| Crystal | Symmetry | Functional | Result |
|---|---|---|---|
| AgBPt2 | Cmmm, no. 65 | DFT-HSE06 | density of states N(E) averaged over approximately EF ± 0.4 eV 0.257 states/eV per atom |
| In3MgZr2 | P4/mmm, no. 123 | DFT-r2SCAN | density of states N(E) averaged over approximately EF ± 0.4 eV 0.502 states/eV per atom; maximum zone-centre phonon frequency ω_max of the modelled cell 226.7 cm-1 |
| AlRu2Sc | Fm-3m, no. 225 | AM05 | density of states N(E) averaged over approximately EF ± 0.4 eV 0.939 states/eV per atom; mixing energy relative to ScRu and AlRu in the Pm-3m structure 18.47 meV/atom |
| GeHf2SiZr2 | C2, no. 5 | BLYP | density of states N(E) averaged over approximately EF ± 0.4 eV 0.553 states/eV per atom |